Computed values

[LAK] Ba2TiTaO6 (space group P4/mmm, no. 123): magnetic moment = 0.07 Bohr magnetons per atom